Computed values

| crystal | theory | remark | BDE_298 [kJ mol⁻¹] | reaction entropy at a temperature of 298 K and a pressure of 1 bar [J/(mol K)] |
|---|---|---|---|---|
| the gas-phase reaction IrCp(CO)(OH2) → IrCp(OH2) + CO | PBE0-D3(BJ) | not checked against measurements | 291.1 | 176 |